Calculations on the point defect H_i in As2O6Sr (space group P-31m) (optimal growth conditions for forming the defect) with r²SCAN with HSE06 band edges yield a formation energy (EF = Eg/2) of 0.64 eV.
Calculations on the point defect Va_P in Ga4HgP4Se (space group R3m) (3a site at x = 0, y = 0, z = 0.05, growth conditions giving the lowest defect formation energy) with r²SCAN with HSE06 band edges (remark: further charges may be stable) yield a formation energy (EF = Eg/2) of 2.41 eV.
With r²SCAN with HSE06 band edges, we obtain for the point defect Si_N in magnesium carbodiimide (space group P6_3/mmc) (optimal growth conditions for forming the defect) (remark: further charges may be stable) a formation energy (EF = Eg/2) of 7.72 eV.
Calculations on the point defect Va_S in Ag2HgSSnTe3 (space group Cm) (optimal growth conditions for forming the defect) with r²SCAN+rVV10 with HSE06 band edges (remark: further charges may be stable) yield a formation energy (EF = Eg/2) of 1.19 eV.
Calculations on Pm on Sr's site in Sr2InTaO6 (space group C2/m) (in the growth that favours it most) with r²SCAN with HSE06 band edges yield a formation energy (EF = Eg/2) of -0.25 eV.
With r²SCAN+rVV10 with HSE06 band edges, we obtain for the point defect Va_Sb in CuAu-ordered AsGa2Sb (optimal growth conditions for forming the defect) (remark: further charges may be stable) a formation energy (EF = Eg/2) of 1.80 eV.
Calculations on interstitial H in NaBH4 (space group P42/nmc) (in equilibrium with the phases into which the crystal would decompose) with r²SCAN with HSE06 band edges yield a formation energy (EF = Eg/2) of 2.43 eV.
Calculations on the point defect Va_Ba in Ba2NdO6Sb (space group R-3) (optimal growth conditions for forming the defect) with r²SCAN with HSE06 band edges yield a formation energy (EF = Eg/2) of -0.08 eV.
Calculations on the point defect N_S in boron disulfide (space group P2_1/c) (Wyckoff position 4e (0.24, 0.03, 0.27), at the chemical potential limit most favorable to the defect) with r²SCAN+rVV10 with HSE06 band edges yield a formation energy (EF = Eg/2) of 2.19 eV.
Calculations on Mg vacancy in CaMg3GeN4 (space group Cm) (site 2a at 0.79 0 0.15, in equilibrium with the phases into which the crystal would decompose) with r²SCAN with HSE06 band edges yield a formation energy (EF = Eg/2) of 4.04 eV.
Calculations on the point defect Se_i in 1T-stannic selenide (optimal growth conditions for forming the defect) with r²SCAN+rVV10 with HSE06 band edges yield a formation energy (EF = Eg/2) of 1.06 eV.
With r²SCAN with HSE06 band edges, we obtain for the point defect Sm_Cd in CdCu2S2Se2Si (space group C2) (optimal growth conditions for forming the defect) a formation energy (EF = Eg/2) of 1.41 eV.
With r²SCAN+rVV10 with HSE06 band edges, we obtain for the point defect Sn_In in wurtzite indium monoarsenide (optimal growth conditions for forming the defect) a formation energy (EF = Eg/2) of -0.17 eV.
With r²SCAN with HSE06 band edges, we obtain for the point defect N_i in magnesium germanium nitride (space group Cm) (in equilibrium with the competing phases the host would decompose into) a formation energy (EF = Eg/2) of 3.88 eV.
With r²SCAN+rVV10 with HSE06 band edges, we obtain for O vacancy in C22H24N4O4Zn (space group P-1) (site 2i at 0.12 0.82 0.14, in equilibrium with the phases into which the crystal would decompose) (remark: further charges may be stable) a formation energy (EF = Eg/2) of 1.44 eV.
With r²SCAN with HSE06 band edges, we obtain for the point defect Cu_Al in Al3As2CuSe2 (space group P-4m2) (Wyckoff 1d, x = 0, y = 0, z = 0.5, most favourable chemical potentials for this defect) (remark: further charges may be stable) a formation energy (EF = Eg/2) of 0.65 eV.
With r²SCAN with HSE06 band edges, we obtain for the point defect In_Cd in Cd2MgO4Zn (space group Imma) (4a site at x = 0, y = 0, z = 0, growth conditions giving the lowest defect formation energy) (remark: further charges may be stable; Its formation energy is below zero at every Fermi level, so either the crystal takes up this defect in bulk, or a competing phase that would limit it isn't listed) a formation energy (EF = Eg/2) of -1.11 eV.
With r²SCAN with HSE06 band edges, we obtain for the point defect Va_C in rhombohedral tetraboron carbide (space group R-3m) (3a site at x = 0, y = 0, z = 0, growth conditions giving the lowest defect formation energy) a formation energy (EF = Eg/2) of 0.12 eV.
Calculations on the point defect Cl_O in CaO2Sr (space group I4_1/amd) (optimal growth conditions for forming the defect) with r²SCAN with HSE06 band edges (remark: further charges may be stable) yield a formation energy (EF = Eg/2) of 0.25 eV.
With r²SCAN with HSE06 band edges, we obtain for the point defect Co_Mg in Mg2P2Zn (space group P3m1) (1a site at x = 0, y = 0, z = 0, growth conditions giving the lowest defect formation energy) (remark: further charges may be stable) a formation energy (EF = Eg/2) of 1.07 eV.
With r²SCAN+rVV10 with HSE06 band edges, we obtain for the point defect F_Te in dibismuth tritelluride (space group C2/m) (Wyckoff 4i, x = 0.43, y = 0, z = 0.14, growth conditions giving the defect its lowest formation energy) a formation energy (EF = Eg/2) of 0.73 eV.
Calculations on the point defect Mg_Cu in AlCu2InS4 (space group I-4) (growth environment most conducive to this defect, lattice site 2c (0, 0.5, 0.25)) with r²SCAN with HSE06 band edges yield a formation energy (EF = Eg/2) of 0.35 eV.
With r²SCAN with HSE06 band edges, we obtain for the point defect Va_Bi in rhombohedral silver bismuth diselenide (optimal growth conditions for forming the defect) (remark: further charges may be stable) a formation energy (EF = Eg/2) of 0.37 eV.
Calculations on interstitial F in TbSF (space group P4/nmm) (in the growth that favours it most) with r²SCAN with HSE06 band edges yield a formation energy (EF = Eg/2) of 2.61 eV.